[r2SCAN meta-GGA] TaNb3C4 (R-3m): V/N = 11 Å³ per atom